Computed values

* LiScS2 (R-3m), biaxially strained by -3% in the (0001) plane, cell otherwise fixed: GGA-PBE softest optical mode frequency at q = 0 (negative if unstable) 204.4 cm-1